r2SCAN meta-GGA gives tetragonal Rh$_{5}$Pd in P4/mmm an imaginary dielectric function ε$_{2}$ (interband only) at 3 eV of 15 and an imaginary dielectric function ε$_{2}$ (interband only) at 5 eV of 3.8.

r2SCAN meta-GGA predicts that the 121Sb Mössbauer spectrum of Zr5FeSb2 in I4/mcm has an isomer shift (IS) at the Sb site relative to InSb of 2.12 mm/s, a Sb Mössbauer quadrupole coupling constant e²qQ of -5.48 mm/s, a V$_{zz}$ at the Sb nucleus of 12.5 ×10²¹ V/m² and a quadrupole asymmetry parameter for antimony of 0.97.

r2SCAN meta-GGA predicts that TiIr3B4 in P63/m has a small-sphere absorption in water over the 400–700 nm range of 8.8 μm²/μm³ and a small-sphere absorption in water over the 700–1350 nm range of 3.9 μm²/μm³.

r2SCAN meta-GGA gives rhombohedral CoPd$_{2}$Cu in R$\bar{3}$m a 3d orbital population per Co atom (occupied states) of 7.6, a Co 3d-band center vs. E$_{F}$ (occupied states) of -2.82 eV, a 4d orbital population per Pd atom (occupied states) of 9.3, a Pd 4d-band center vs. E$_{F}$ (occupied states) of -3.18 eV, a 3d orbital population per Cu atom (occupied states) of 9.8 and a Cu 3d-band center vs. E$_{F}$ (occupied states) of -2.46 eV.

r2SCAN+rVV10 gives tetragonal Sr$_{2}$Pd$_{3}$Bi$_{4}$ in I4/mmm a reflectance at 450 nm of 33 %, a reflectance at 550 nm of 47 %, a reflectance at 633 nm of 60 % and a reflectance at 650 nm of 61 %.

r2SCAN meta-GGA predicts that cubic AgPt$_{2}$S$_{4}$ in Fd$\bar{3}$m has a volume of 19.3 Å³/atom.

r2SCAN meta-GGA gives monoclinic Pd$_{5}$Te in C2/m an ε′(633 nm) of -6.6 and a dielectric loss factor ε″ at 633 nm wavelength of 19.

r2SCAN+U shifted to the HSE06 gap predicts that tetragonal ThPaV$_{2}$O$_{8}$ in I$\bar{4}$ has a long-wavelength refractive index of 2.28, a high-frequency dielectric constant ε$_{∞}$ of 5.18, a refractive index n (λ = 589 nm) of 2.47, a Δn(λ → ∞) of 0.038, a Δn at 589 nm of 0.036 and a photon energy hν at the 1 per micron onset of direct absorption of 2.31 eV.

r2SCAN meta-GGA predicts that Li2Pd in P6/mmm has an imaginary dielectric function ε$_{2}$ (interband only) at 3 eV of 8.9 and an imaginary dielectric function ε$_{2}$ (interband only) at 5 eV of 2.3.

r2SCAN meta-GGA gives tetragonal Ti$_{2}$NiZn$_{2}$ in P4/nmm a bulk elastic modulus of 128 GPa.

r2SCAN meta-GGA predicts that Pr5Ni6In11 in Cmmm has a Ni–Ni nearest-neighbor distance of 2.43 Å, a shortest Ni–In distance of 2.58 Å and a shortest Pr–Ni distance of 2.88 Å.

r2SCAN+U gives elpasolite K$_{2}$NaCrF$_{6}$ a bulk/shear modulus ratio of 1.68, a speed of longitudinal sound waves of 5.43 km/s, a transverse speed of sound of 3.12 km/s, a mean acoustic wave velocity of 3.47 km/s, a Debye characteristic temperature of 429 K and an amorphous limit of the lattice thermal conductivity of 1.1 W/m·K.